rubidium potassium vanadium chloride (Rb2KVCl6) (C2/m) by r²SCAN+U+rVV10 → μ_0M 0.081 T
CsCr2ZrO8 (P-3m1) by r²SCAN+U → μ_0M 0.052 T, spin polarisation P(E_F) 100 %
iron gold nitride (Fe3AuN) (Pm-3m) by r²SCAN → μ_0M 1.62 T, spin polarisation P(E_F) -71 %
La-Au-Al compound La2Au2Al (C2/m) by r²SCAN → μ_0M 0.030 T, spin polarisation P(E_F) 12 %
cerium plutonium nitride (Ce2PuN4) (Pbam) by r²SCAN → μ_0M 0.44 T
Ba-Sc-Mg compound Ba2Sc2Mg15 (R-3m) by r²SCAN → μ_0M 0.039 T, spin polarisation P(E_F) 3 %
Mn2Ni3Pt3 (Pmmm) by r²SCAN → μ_0M 1.19 T, spin polarisation P(E_F) -10 %
neptunium americium oxide (NpAm6O12) (R-3) by r²SCAN → μ_0M 1.50 T